First-principles data

Task: estimate the r²SCAN+rVV10 result for RbKCl2F2 (space group Cmcm) (remark: doubtful).
Answer: directionally averaged hole effective mass (harmonic mean) 3.066 m_e

Q: What does r2SCAN give for Bi2O2ClI (space group P4mm) (remark: doubtful)?
A: The directionally averaged hole effective mass (harmonic mean) is 0.678 m_e.

Q: What does SOGGA give for yttrium(III) selenide (space group R-3c)?
A: The directionally averaged hole effective mass (harmonic mean) is 0.401 m_e, the isotropic shear modulus μ (Hill approximation) is 18.88 GPa, the isotropic Young's modulus in the Voigt–Reuss–Hill (VRH) scheme is 51.62 GPa, the C11 is 88.88 GPa and the C12 is 58.84 GPa.

Task: estimate the PBEsol result for In2GaAl3P6 (space group P31m).
Answer: directionally averaged hole effective mass (harmonic mean) 0.302 m_e, isotropic shear modulus μ (Hill approximation) 40.42 GPa, isotropic Young's modulus in the Voigt–Reuss–Hill (VRH) scheme 103.7 GPa, C11 138.5 GPa and C12 56.18 GPa

Q: What does r2SCAN give for CdMgZn3STe4 (space group Cm)?
A: The directionally averaged hole effective mass (harmonic mean) is 0.298 m_e, the highest Γ-point phonon frequency of the simulation cell is 299.5 1/cm and the CdZn4STe4–CdMg4STe4 mixing energy (Imm2 endmembers as reference) is 14.77 meV atom⁻¹.

Task: estimate the LDA result for LiFeF6 (space group R-3) (remark: doubtful).
Answer: directionally averaged hole effective mass (harmonic mean) 3.930 m_e

Q: What does PBEsol give for Hf2TiSnC4 (space group P3m1)?
A: The directionally averaged hole effective mass (harmonic mean) is 1.599 m_e, the isotropic shear modulus μ (Hill approximation) is 47.79 GPa, the isotropic Young's modulus in the Voigt–Reuss–Hill (VRH) scheme is 129.7 GPa, the C11 is 235.2 GPa and the C12 is 143.8 GPa.

Q: What does r²SCAN+D3(BJ) give for CsRb4F5 (space group C2/m) (remark: doubtful)?
A: The directionally averaged hole effective mass (harmonic mean) is 4.146 m_e.

Q: What does r2SCAN give for ScInW2O8 (space group P-3m1) (remark: doubtful)?
A: The directionally averaged hole effective mass (harmonic mean) is 3.983 m_e.

Q: What does r2SCAN give for Li2CaI4 (space group C2/m)?
A: The directionally averaged hole effective mass (harmonic mean) is 0.860 m_e.

Q: What does r²SCAN+rVV10 give for Co2SbAsO2 (space group P2_1)?
A: The directionally averaged hole effective mass (harmonic mean) is 2.315 m_e.

Q: What does vdW-DF-cx give for Na2LiSb (space group F-43m)?
A: The directionally averaged hole effective mass (harmonic mean) is 0.233 m_e.